DFT results

Task: estimate the PBE result for a two-dimensional (2D) nanosheet of WMoSe₄ (+0.75% uniaxial strain along a shortest lattice vector) (remark: doubtful: the k-points may have missed a band edge, or a crossing of bands).
Answer: electron affinity 3.8 eV